First-principles data

SiCaOxNy glass (Si:Ca = 53:47, O:N = 63:37) was studied in r2SCAN+rVV10 (remark: a learned potential made the glass), where its electronic dielectric constant equals 3.27 and its static dielectric constant equals 11.0.